Simulation summary

Within r2SCAN, ordered Si₀.₅Ge₀.₅ (1 0 0) (Pnma) (H-terminated 13.1 Å slab) is found to have an electron affinity of 3.72 eV.
The (100) surface of SnSiO4 (Pmn21) (8.9 Å film) was studied in PBEsol, where its surface energy equals 1.38 J/m2.
AgAl (112̄0) (P6̄m2) (slab thickness = 5.8 Å) was studied in WC (remark: doubtful: it includes the strain energy of another functional's geometry), where its surface energy equals 1.17 J/m2.
Within LDA, Sb incorporated on the Te sublattice (SbTe) (next to 3 Mo) in NbMoTe₄ (P6̄m2) (6.25% Sb doping, +2.4% biaxial strain in the (0001) plane) (remark: doubtful: the cells may differ in a second way, such as a distortion that only some of them made, so their differences needn't come from the stated change) is found to have a density of states within about 0.4 eV of the Fermi level of 0.515 states/eV per atom.
Within revTPSS, a two-dimensional crystal of B₄C₂SeS is found to have a calculated band gap of 0.89 eV.
A neutral Zr vacancy (VZr) in Sr₂HfZrO₆ (Pmna) (40-atom host supercell, chemical potentials taken from the elemental phases) was studied in PBEsol, where its formation energy equals 17.14 eV.
Within PBEsol, Pb incorporated on the Al sublattice (PbAl) (next to 1 As and 3 Sb) in In₂Al₂SbAs₃ (R3m) (substituted fraction x = 1/8) is found to have a lattice constant a of 4.281 Å, a lattice constant c of 41.99 Å, a mean distance from the doped site to its 4 nearest neighbours of 2.827 Å and a change in volume per atom of 2.371 %.
Within LDA, GaAlNP (112̄0) (P3m1) (slab thickness = 7.0 Å) is found to have an ionization potential of 5.53 eV.